Within hybrid DFT (HSE06), the (10-11) surface of rhombohedral In2Te3 (diindium tritelluride) (space group R-3c) (12.2 Å slab) is found to have a CBM depth below vacuum of 4.57 eV.
Within DFT (LDA), tetragonal AgSn4Sb5 (space group I4/mmm) is found to have a calculated energy gap of 0.00 eV.
The neutral point defect F_i in monoclinic Pb8S3Se3Te2 (space group Pm) (32-atom simulation cell) was studied in DFT (r2SCAN) (remark: doubtful: the cells may differ in a second way, such as a distortion that only some of them made, so their differences needn't come from the stated change), where its calculated max. energy gap near E_F equals 0.801 eV and its calculated gap between the highest occupied and lowest unoccupied levels equals 0.000 eV.
The point defect Ge_Sn (5-fold site) in orthorhombic Ba2Ag4InSn3 (space group C222) (1-in-9 replacement) was studied in HISS, where its average DOS within approximately ±0.4 eV of the Fermi level equals 0.425 states/eV per atom.
Within r2SCAN+SOC, the (100) surface of ZrIn3 (space group I4/mmm) (6.3 Å film) is found to have a surface energy σ of 1.22 J/m2.
monoclinic Mo4WAl (space group C2/m) was studied in PET-OMat-S (machine-learned potential), where its mean atomic volume equals 15.7 Å^3/atom.
monoclinic Zn3SeTe2 (space group Cc) was studied in hybrid DFT (HSE06), where its enthalpy of formation equals -0.69 eV per atom.
Zr5Ru4Ni (space group P4/mmm) was studied in hybrid DFT (HSE06), where its average DOS within approximately ±0.2 eV of the Fermi level equals 0.486 states/eV per atom.
the orthorhombic HfMoO4(100) surface (space group Cmmm) (10.0 Å slab) was studied in DFT (PBEsol), where its workfunction equals 4.79 eV.
the tetragonal RuZn3(100) surface (space group I4/mmm) (3.7 Å slab) was studied in PBEsol+DMFT, where its long-time d-shell moment in the paramagnet (maximum over sites) equals 0.233 μB, its maximum short-time (τ = 0) d-shell moment equals 1.311 μB and its QP mass enhancement equals 1.243.
The point defect Cl_Se (site 5 of 5) in trigonal Hf3TiSe5Te3 (space group P3m1) (doped with 5% chlorine) was studied in HSE06+D3(BJ), where its average DOS within approximately ±0.4 eV of the Fermi level equals 0.258 states/eV per atom.
Within PET-OMAD-S+D3(BJ) (machine-learned potential), the tetragonal Cs2AuBr7(100) surface (space group I4/mmm) (4.0 Å slab) is found to have a surface energy σ of 0.23 J/m2.